Calculated properties

| Compound | System | Functional | Remark | Piezoelectric charge coefficient (d31) [pm/V] | Piezoelectric charge coefficient (d15) [pm/V] |
|---|---|---|---|---|---|
| wurtzite-structure Zn0.67Mg0.33O with 4.17% cation-site occupancy by indium and 2.08% charge-compensating metal-site vacancies | stress-free, one quasi-random Zn29Mg16In2O48 cell, single domain | hybrid DFT (HSE06) | the same calculation in r2SCAN+rVV10 missed its lab check | -12.5 | -8.6 |